First-principles data

| Compound | Symmetry | System | Functional | Remark | Total magnetic moment per atom [μB per atom] |
|---|---|---|---|---|---|
| Pd4Ni5(100) slab | I4/mmm | thickness t = 7.8 Å | DFT (r2SCAN) | - | 0.61 |
| Mn2Zr2CGe2 | I4/mmm | - | HSE03 | - | 1.06 |
| EuCu2Si2 | I4/mmm | - | PBEsol+SOC | - | 1.32 |
| Pt2Ni8Ga(110) slab | C2/m | thickness t = 6.9 Å | HISS | - | 0.74 |
| NbPdZn2 | - | (110)-oriented film, ≈8-Å-thick layer with the outermost Nb substituted by Ti, indices in the ordered crystal's lattice basis | DFT (r2SCAN) | - | 0.22 |
| NiPbF6 | R-3 | - | r2SCAN+rVV10 | - | 0.25 |
| Ta2CoAl3 | P63/mmc | (10-10) surface, 4.4 Å film | hybrid DFT (HSE06) | - | 0.14 |
| ScTiCo2 | - | (110)-oriented film, ca. 8 Å thick | DFT (r2SCAN) | doubtful | 0.16 |
| RuCoNi | Pmm2 | - | DFT-PBEsol | - | 0.60 |
| ZrTiAg | - | (101)-oriented film, thickness ≈ 10 Å, Zn substituted for the outermost Ag | DFT-PBEsol | - | 0.11 |
| RhNi4 | I4/m | (110) surface, 7.9 Å film | DFT-PBEsol | - | 0.71 |
| DyOF | R-3m | (0001) surface, 12.6 Å film | PBEsol+SOC | - | 1.64 |
| Fe3PtPd2 | Pmmm | - | DFT-PBEsol | - | 1.63 |
| Li2Mn2TiSe6 | P-31m | - | MS1 | - | 0.73 |
| MnFe3Co | Imm2 | (100) surface, 6.0 Å film | DFT (LDA) | doubtful | 1.20 |
| Mg4Sc5Ni(110) slab | P4/mmm | thickness t = 9.0 Å | DFT-PBEsol | - | 0.03 |
| MnPtF6 | R-3 | - | hybrid DFT (HSE06) | not the ground state | 0.62 |
| VNbO4(001) slab | I4_1/a | thickness t = 5.1 Å | BEEF-vdW | - | 0.33 |
| NaMnSi2O6 pyroxene | - | - | DFT (r2SCAN) | - | 0.40 |
| GdAl2Si2 | P-3m1 | (11-20) surface, 4.2 Å film | DFT (r2SCAN) | - | 1.43 |
| HfVSe3Te | Cm | isolated sheet, 2L | rVV10 | - | 0.21 |
| SrCuO6I(11-20) slab | P312 | thickness t = 5.1 Å | DFT (r2SCAN) | - | 0.00 |
| Ag2CrBr6 | R-3 | isolated sheet, 1-layer slab | r2SCAN+rVV10+SOC | - | 0.23 |
| CuAl8 | - | (100)-oriented film, around 8 Å thick, {110} surface in the parent cubic setting, substitutional Co on the outermost Al sites | hybrid DFT (HSE06) | - | 0.56 |
| MnPt2Cu6 | C2/m | - | DFT (LDA) | not the ground state | 0.42 |
| SrRhZn | - | (100)-oriented film, ≈9-Å-thick layer with the outermost Rh substituted by Ru, indices in the ordered crystal's lattice basis | HSE12s | - | 0.28 |
| CrAlSe3 | Cmc2_1 | isolated sheet, 1-layer slab | r2SCAN+rVV10 | - | 0.60 |
| Cs2TlRuF6 | Fm-3m | - | mBEEF | - | 0.10 |
| RaCrS2 | - | (001)-oriented film, ≈9-Å-thick layer with the outermost S substituted by Se, indices in the ordered crystal's lattice basis | DFT (r2SCAN) | - | 1.00 |
| AgCoCl3 | Cmc2_1 | isolated sheet, 2L | r2SCAN+D3(BJ) | not the ground state | 0.60 |
| NiGeO3 | R-3 | - | hybrid DFT (HSE06) | - | 0.40 |
| Mn2SnS6 | C2/m | isolated sheet, 1-layer slab | PBEsol+SOC | - | 0.67 |